How well do first-principles methods describe vacancy-ordered double perovskite K2HfCl6?

Formation energy: calculated: r2SCAN -2.255 eV/atom; HSEsol -2.128 eV/atom; PBE -2.014 eV/atom; r2SCAN+rVV10 -2.315 eV/atom | lab: -1957 kJ/mol, or -2.254 eV/atom (formation enthalpy, 298 K)
Lattice constant a: calculated: PBE 10.22 Å | lab: 10.036 Å (K2PtCl6 type)